crystal, system, theory, remark, result
reaction [Ni(H2O)6]²⁺ + C2H2O2S²⁻ ⇌ [Ni(C2H2O2S)(H2O)4] + 2 H2O in aqueous solution, "ligand, in any protonation state: thioglycolate", ωB97M-V/SMD//B3LYP-D4 with no outer waters, this method missed its lab check; the method's mean absolute error on like measurements is 8.1 log units, log K for binding at 25 °C 22.6; standard-state reaction Gibbs free energy (25 °C) -129.0 kJ/mol
the aqueous equilibrium [Cd(H2O)7]²⁺ + NH2OH ⇌ [Cd(NH2OH)(H2O)5]²⁺ + 2 H2O, "ligand, in any protonation state: hydroxylamine", ωB97M-V/SMD//B3LYP-D4 with 12 explicit outer waters plus a DLPNO-CCSD(T) correction found without them, the same calculation in ωB97M-V/SMD missed its lab check; the method's mean absolute error on like measurements is 2.3 log units, log K for binding at 25 °C 3.1
ligand substitution reaction [Au(H2O)4]³⁺ + C6H5N3 → [Au(C6H5N3)(H2O)3]³⁺ + H2O in water, "ligand, in any protonation state: benzotriazole", ωB97M-V/SMD//B3LYP-D4 with 12 explicit outer waters plus a DLPNO-CCSD(T) correction found without them, the same calculation in ωB97M-V/SMD missed its lab check; the method's mean absolute error on like measurements is 2.3 log units, log K for binding at 25 °C 8.0
reaction [Y(HO2)(H2O)6]²⁺ + HO2⁻ ⇌ [Y(HO2)2(H2O)5]⁺ + H2O in aqueous solution, "ligand, in any protonation state: peroxide", ωB97M-V/SMD//B3LYP-D4 with 12 explicit outer waters, this method missed its lab check; the method's mean absolute error on like measurements is 1.8 log units, log K for binding at 25 °C 4.4; standard-state reaction Gibbs free energy (25 °C) -25.3 kJ/mol
complexation equilibrium [Sr(H2O)9]²⁺(aq) + C6H5O7³⁻(aq) ⇌ [Sr(C6H5O7)(H2O)5]⁻(aq) + 4 H2O, "ligand, in any protonation state: citrate", PBE0-D3(BJ)/SMD//B3LYP-D4 with 12 explicit outer waters, the same calculation in ωB97M-V/SMD missed its lab check; the method's mean absolute error on like measurements is 2.2 log units, log K for binding at 25 °C 11.1
the aqueous equilibrium [Cu(CH2N5)(H2O)5]⁺ + CH2N5⁻ ⇌ [Cu(CH2N5)2(H2O)3] + 2 H2O, "ligand, in any protonation state: 5-aminotetrazolate", ωB97M-V/SMD//B3LYP-D4 with no outer waters, this method missed its lab check; the method's mean absolute error on like measurements is 8.1 log units, log K for binding at 25 °C 7.5; standard-state reaction Gibbs free energy (25 °C) -42.5 kJ/mol
the aqueous equilibrium [Sn(H2O)5]²⁺ + C3H4N2 ⇌ [Sn(C3H4N2)(H2O)3]²⁺ + 2 H2O, "ligand, in any protonation state: pyrazole", LC-ωPBE-D3(BJ)/SMD//B3LYP-D4 with no outer waters, the same calculation in ωB97M-V/SMD missed its lab check; the method's mean absolute error on like measurements is 8.8 log units, log K for binding at 25 °C 3.8
reaction [Mg(H2O)6]²⁺ + C3H2O4²⁻ ⇌ [Mg(C3H2O4)(H2O)4] + 2 H2O in aqueous solution, "ligand, in any protonation state: malonate", r2SCAN-D4/SMD//B3LYP-D4 with 12 explicit outer waters, the same calculation in ωB97M-V/SMD missed its lab check; the method's mean absolute error on like measurements is 1.9 log units, log K for binding at 25 °C 3.4
aqueous complexation reaction [Fe(H2O)6]³⁺ + C7H5N2⁻ = [Fe(C7H6N2)(OH)(H2O)4]²⁺ + H2O, "ligand, in any protonation state: benzimidazole", LC-ωPBE-D3(BJ)/SMD//B3LYP-D4 with no outer waters, the same calculation in ωB97M-V/SMD missed its lab check; the method's mean absolute error on like measurements is 8.8 log units, log K for binding at 25 °C 29.8
ligand substitution in aqueous medium according to [Ag(H2O)5]⁺ + C2H2N3⁻ → [Ag(C2H2N3)(H2O)] + 4 H2O, "ligand, in any protonation state: 1,2,4-triazole", ωB97M-V/C-PCM//B3LYP-D4 with no outer waters, the same calculation in ωB97M-V/SMD missed its lab check; a structure keeps a stray imaginary mode, log K for binding at 25 °C 9.3
reaction [Co(H2O)6]²⁺ + C3H5O3⁻ ⇌ [Co(C3H5O3)(H2O)5]⁺ + H2O in aqueous solution, "ligand, in any protonation state: L-lactate", ωB97M-V/SMD//B3LYP-D4 with no outer waters, this method missed its lab check; the method's mean absolute error on like measurements is 8.1 log units, log K for binding at 25 °C 5.4; standard-state reaction Gibbs free energy (25 °C) -30.6 kJ/mol
the aqueous equilibrium [Cr(H2O)6]³⁺ + C6H5O7³⁻ ⇌ [Cr(C6H5O7)(H2O)3] + 3 H2O, "ligand, in any protonation state: citrate", r2SCAN-D4/SMD//B3LYP-D4 with 12 explicit outer waters, the same calculation in ωB97M-V/SMD missed its lab check; the method's mean absolute error on like measurements is 1.9 log units, log K for binding at 25 °C 21.4
ligand exchange reaction [Co(H2O)6]²⁺ + NH2OH → [Co(NH2OH)(H2O)5]²⁺ + H2O in water, "ligand, in any protonation state: hydroxylamine", ωB97M-V/SMD//B3LYP-D4 with no outer waters, this method missed its lab check; the method's mean absolute error on like measurements is 8.1 log units, log K for binding at 25 °C 0.9; standard-state reaction Gibbs free energy (25 °C) -4.9 kJ/mol
the aqueous equilibrium [Zn(H2O)6]²⁺ + C2H2N3⁻ ⇌ [Zn(C2H2N3)(H2O)5]⁺ + H2O, "ligand, in any protonation state: 1,2,4-triazole", ωB97M-V/SMD//B3LYP-D4 with 12 explicit outer waters, this method missed its lab check; the method's mean absolute error on like measurements is 1.8 log units, log K for binding at 25 °C 4.9; standard-state reaction Gibbs free energy (25 °C) -28.2 kJ/mol
ligand substitution reaction [Ru(H2O)6]³⁺ + C7H6N2 → [Ru(C7H6N2)(H2O)5]³⁺ + H2O in water, "ligand, in any protonation state: benzimidazole", r2SCAN-D4/SMD//B3LYP-D4 with no outer waters, the same calculation in ωB97M-V/SMD missed its lab check; the method's mean absolute error on like measurements is 8.8 log units, log K for binding at 25 °C 11.6
the aqueous equilibrium [Zn(NH3)3(H2O)3]²⁺ + NH3 ⇌ [Zn(NH3)4]²⁺ + 3 H2O, -, ωB97M-V/SMD//B3LYP-D4 with 12 explicit outer waters plus a DLPNO-CCSD(T) correction found without them, the same calculation in ωB97M-V/SMD missed its lab check; the method's mean absolute error on like measurements is 2.3 log units, log K for binding at 25 °C 5.6
solution-phase binding step Cl⁻ + [NiCl3(H2O)3]⁻ ⇄ [NiCl4(H2O)2]²⁻ + H2O (solvent: water), -, r2SCAN-D4/SMD//B3LYP-D4 with 12 explicit outer waters, the same calculation in ωB97M-V/SMD missed its lab check; the method's mean absolute error on like measurements is 1.9 log units; a species may have a lower form, log K for binding at 25 °C -3.2
the aqueous equilibrium [La(H2O)9]³⁺ + C2H4NO2⁻ ⇌ [La(C2H4NO2)(H2O)8]²⁺ + H2O, "ligand, in any protonation state: glycinate", ωB97M-V/SMD//B3LYP-D4 with 12 explicit outer waters, this method missed its lab check; the method's mean absolute error on like measurements is 1.8 log units, log K for binding at 25 °C 2.5; standard-state reaction Gibbs free energy (25 °C) -14.3 kJ/mol
reaction [Zn(H2O)6]²⁺ + C3H5NO2S²⁻ ⇌ [Zn(C3H5NO2S)(H2O)2] + 4 H2O in aqueous solution, "ligand, in any protonation state: L-cysteinate", ωB97M-V/C-PCM//B3LYP-D4 with no outer waters, the same calculation in ωB97M-V/SMD missed its lab check, log K for binding at 25 °C 28.3
the aqueous equilibrium [Fe(H2O)6]³⁺ + CHO2⁻ ⇌ [Fe(CH2O2)(OH)(H2O)4]²⁺ + H2O, "ligand, in any protonation state: formate", ωB97M-V/C-PCM//B3LYP-D4 with no outer waters, the same calculation in ωB97M-V/SMD missed its lab check, log K for binding at 25 °C 22.2
the aqueous equilibrium [La(H2O)9]³⁺ + SO4²⁻ ⇌ [La(SO4)(H2O)7]⁺ + 2 H2O, "ligand, in any protonation state: sulfate", r2SCAN-D4/SMD//B3LYP-D4 with 12 explicit outer waters, the same calculation in ωB97M-V/SMD missed its lab check; the method's mean absolute error on like measurements is 1.9 log units, log K for binding at 25 °C 3.9
reaction [In(CH3N5)(OH)(H2O)4]²⁺ + CH2N5⁻ ⇌ [In(CH2N5)(CH3N5)(OH)(H2O)3]⁺ + H2O in aqueous solution, "ligand, in any protonation state: 5-aminotetrazolate", ωB97M-V/SMD//B3LYP-D4 with no outer waters, this method missed its lab check; the method's mean absolute error on like measurements is 8.1 log units, log K for binding at 25 °C 6.8; standard-state reaction Gibbs free energy (25 °C) -38.5 kJ/mol
aqueous complexation reaction [Fe(H2O)6]³⁺ + CN⁻ = [Fe(CN)(H2O)5]²⁺ + H2O, "ligand, in any protonation state: cyanide", PBE0-D3(BJ)/SMD//B3LYP-D4 with 12 explicit outer waters, the same calculation in ωB97M-V/SMD missed its lab check; the method's mean absolute error on like measurements is 2.2 log units; a structure keeps a stray imaginary mode, log K for binding at 25 °C 7.0
Cl⁻ coordination to aqueous [AuCl3(H2O)] forming [AuCl4]⁻ with loss of H2O, -, LC-ωPBE-D3(BJ)/SMD//B3LYP-D4 with no outer waters, the same calculation in ωB97M-V/SMD missed its lab check; the method's mean absolute error on like measurements is 8.8 log units, log K for binding at 25 °C 16.6
the aqueous equilibrium [Ca(H2O)9]²⁺ + C2H4O7P2⁴⁻ ⇌ [Ca(C2H4O7P2)(H2O)4]²⁻ + 5 H2O, "ligand, in any protonation state: 1-hydroxyethane-1,1-diphosphonate", LC-ωPBE-D3(BJ)/SMD//B3LYP-D4 with no outer waters, the same calculation in ωB97M-V/SMD missed its lab check; the method's mean absolute error on like measurements is 8.8 log units, log K for binding at 25 °C 28.2
the aqueous equilibrium [FeCl2(H2O)4] + Cl⁻ ⇌ [FeCl3(H2O)2]⁻ + 2 H2O, -, ωB97M-V/C-PCM//B3LYP-D4 with no outer waters, the same calculation in ωB97M-V/SMD missed its lab check, log K for binding at 25 °C 4.0
ligand exchange reaction [Cu(H2O)6]²⁺ + C2H3N3 → [Cu(C2H3N3)(H2O)5]²⁺ + H2O in water, "ligand, in any protonation state: 1,2,3-triazole", PBE0-D3(BJ)/SMD//B3LYP-D4 with no outer waters, the same calculation in ωB97M-V/SMD missed its lab check; the method's mean absolute error on like measurements is 8.8 log units, log K for binding at 25 °C 4.3
the aqueous equilibrium [Cu(H2O)6]²⁺ + C10H12N2O8⁴⁻ ⇌ [Cu(C10H12N2O8)]²⁻ + 6 H2O, "ligand, in any protonation state: ethylenediaminetetraacetate", ωB97M-V/SMD//B3LYP-D4 with no outer waters, this method missed its lab check; the method's mean absolute error on like measurements is 8.1 log units, log K for binding at 25 °C 49.0; standard-state reaction Gibbs free energy (25 °C) -279.8 kJ/mol
ligand substitution reaction [In(H2O)6]³⁺ + C3H3NS → [In(C3H3NS)(H2O)5]³⁺ + H2O in water, "ligand, in any protonation state: thiazole", PBE0-D3(BJ)/SMD//B3LYP-D4 with no outer waters, the same calculation in ωB97M-V/SMD missed its lab check; the method's mean absolute error on like measurements is 8.8 log units, log K for binding at 25 °C 2.5
ligand substitution reaction [Ru(H2O)6]³⁺ + C2H3N3 → [Ru(C2H3N3)(H2O)5]³⁺ + H2O in water, "ligand, in any protonation state: 1,2,3-triazole", r2SCAN-D4/SMD//B3LYP-D4 with no outer waters, the same calculation in ωB97M-V/SMD missed its lab check; the method's mean absolute error on like measurements is 8.8 log units, log K for binding at 25 °C 9.8
the aqueous equilibrium [Ni(H2O)6]²⁺ + C4H2O4²⁻ ⇌ [Ni(C4H2O4)(H2O)5] + H2O, "ligand, in any protonation state: maleate", PBE0-D3(BJ)/SMD//B3LYP-D4 with 12 explicit outer waters, the same calculation in ωB97M-V/SMD missed its lab check; the method's mean absolute error on like measurements is 2.2 log units, log K for binding at 25 °C 7.8
the aqueous equilibrium [Bi(H2O)8]³⁺ + C2H6O7P2²⁻ ⇌ [Bi(C2H6O7P2)(H2O)6]⁺ + 2 H2O, "ligand, in any protonation state: 1-hydroxyethane-1,1-diphosphonate", ωB97M-V/C-PCM//B3LYP-D4 with no outer waters, the same calculation in ωB97M-V/SMD missed its lab check, log K for binding at 25 °C 31.7